Crystal & Symmetry & System & Theory & Density of states within about 0.4 eV of the Fermi level [states/eV per atom] & Spin polarisation near the Fermi level [%] & Net spin moment of the cell [μB] & Largest spin moment on one atom [μB] \\
\hline
orthorhombic MoNiP & No. 62 & vanadium-for-molybdenum substitution, sublattice concentration 1/8 & HSE06 & 0.397 & 5.85 & 4.881 & 1.750 \\